DFT results

We ran DFT-r2SCAN on orthorhombic Sb2TeSe2 in Pnma, No. 62 (temperature: 600, carriers: electrons, doping: 19) and found that its best-to-worst-axis S²σ ratio at 600 K from AMSET, at the electron concentration that maximizes the best-axis S²σ is 4.2, its peak n-type ZT at 600 K with an assumed lattice thermal conductivity is 0.55, its CBM deformation potential E_def is 2.3 eV and its ε_∞ (AMSET input) is 16.0.